Calculations on Hf2W3Ni intermetallic in C2, monoclinic (at 8 GPa) with DFT (r2SCAN) yield a volume of 16.3 Å³/atom.

Calculations on Ti3SiB in Cmcm, orthorhombic with DFT (LDA) yield a volume of 13.5 Å³/atom.

Calculations on Ti2TaAlIr4Pt8 in Fmm2 with MACE-MPA-0 (machine-learned potential) yield an energy of formation of -0.74 eV/atom.

With DFT (r2SCAN), we obtain for the vanadium copper oxide V4Cu5O12 in C2/c, monoclinic a density of 5.445 g/cm³, a mean distance to the nearest neighbour of 1.882 Å, a lattice constant a of 8.236 Å, a lattice constant b of 8.644 Å, a lattice constant c of 12.90 Å and a β of the conventional cell of 108.6 °.